Within r2SCAN, Ti3O2 (space group R-3c) is found to have a magnetization M of 0.0 Bohr magnetons per atom.
Within r2SCAN, ordered Na0.8Li0.2H (space group Immm) is found to have a magnetization M of 0.0 Bohr magnetons per atom.